formula & symmetry & method & unsigned quadrupole coupling constant (QCC) of Zr [MHz] & highest pure quadrupole resonance frequency of zirconium [MHz] & V$_{zz}$ at the Ru nucleus [×10²¹ V/m²] & asymmetry parameter η of the Ru EFG tensor & unsigned quadrupole coupling constant (QCC) of Ru [MHz] & highest pure quadrupole resonance frequency of ruthenium [MHz] \\
\hline
HfZrRu2 & P4/mmm & DFT (r2SCAN) & 1.41 & 0.422 & 0.87 & 0.84 & 9.71 & 2.64 \\